r²SCAN+rVV10 gives Hg substituting for Sb in Sn2InSbTe5 (space group P21) (1 in 4) a substitution energy of 0.79 eV. PET-OMat-S (machine-learned potential) predicts that SrCa2N2 (space group P-3m1, #164) has a lowest optical phonon at the zone centre (negative if imaginary) of 83.17 cm⁻¹. HSEsol+SOC gives CaLaPdAu(110) (space group F-43m, #216) (d_slab = 5.1 Å) a density of states within about 0.2 eV of the Fermi level of 0.613 states/eV per atom. r²SCAN+rVV10 gives a nanosheet of Cu2SnCl6 (space group R-3, #148) (2L) a calculated band gap of 0.98 eV. HSE06 gives Y substituting for Sc (site 2 of 4) in Sc6CoAg2 (space group Amm2) (1 in 18) (remark: doubtful: the cells may differ in a second way, such as a distortion that only some of them made, so their differences needn't come from the stated change) a density of states within about 0.4 eV of the Fermi level of 0.813 states/eV per atom. HSE06 predicts that Fe4PtNi3 (space group Pmma) has a largest spin moment on one atom of 3.283 μB. r²SCAN gives V substituting for Nb (7-fold site) in Nb5Se4 (space group I4/m) (1 in 15) a substitution energy of 0.34 eV. HSE03 gives Ni4AgAl5(110) (space group P4/mmm, #123) (d_slab = 8.1 Å) a calculated band gap of 0.00 eV. DD-r²SCANH predicts that a neutral F vacancy in NaSrCuF6 (space group P312) (27-atom cell) (remark: doubtful) has a calculated widest gap near the Fermi level of 6.053 eV. HISS predicts that the (100) surface of Cu2ZrS3 (space group C2/m) (9.1 Å film) has an electron affinity of 3.70 eV. r²SCAN predicts that substitutional Fe on the Ru site in Ru2B3 (space group P6_3/mmc, #194) (on 1 of 16 sublattice sites) has a density of states within about 0.4 eV of the Fermi level of 0.213 states/eV per atom. r²SCAN+D3(BJ) gives hafnium diselenide (space group R-3m, #166) (remark: doubtful) a lattice constant c of 19.02 Å.